{"compound": "CuIn8Sn", "space_group": "P4/mmm", "method": "r²SCAN", "energy of formation [eV per atom]": 0.04}
{"compound": "ruthenium diselenide (RuSe2)", "space_group": "P2_1/m, No. 11", "method": "r²SCAN", "density [g/cm³]": 6.68, "energy above competing phases [meV/atom]": 110, "cohesive energy [eV/atom]": 4.20, "measured": "RuSe2 (Pa-3): cohesive energy 4.59 eV per atom (heats of formation); RuSe2 (pyrite, Pa-3): density 8.25 g/cm³"}